DFT results

- c-[C(CHCH2)CHCHCHCHCH]* + O* → c-[C(CHCH)CHCHCHCHCH]* + OH* on Ru(10-15): rev-vdW-DF2 C-H separation at the saddle point for the dissociating bond 1.42 angstrom, length of the forming H-O bond in the transition state 1.27 angstrom, imaginary frequency of the transition state (magnitude, rigid slab) 1622 cm⁻¹, q_ads(TS), net Bader charge -1.31 e, ZPE difference between transition state and initial state -0.17 eV